DFT results

Task: estimate the r2SCAN+rVV10 result for In2CdI2Br2 in #12.
Answer: in-plane electron effective mass 0.58 m0, electron density-of-states effective mass 1.3 m0, conduction-band effective DOS at 300 K 3.7e+19 cm⁻³, splitting between the lowest and second-lowest conduction bands 1.02 eV, effective mass of holes 1.1 m0 and intralayer hole effective mass 1.1 m0

Q: What does r2SCAN+U+rVV10 give for FeRb2Cl4 in #139?
A: The me* is 3.60 m0.

Q: What does r2SCAN shifted to the HSE06 gap give for Bi2GeO5 in #8?
A: The index of refraction at 589 nm for light polarized 54° from the c-axis is 2.06, the index of refraction at 589 nm along a principal axis tilted 12° from a is 2.22 and the RI at 589 nm (along b) is 2.24.

Task: estimate the r2SCAN result for Y4SeS3 in #221.
Answer: calculated Eg 0.00 eV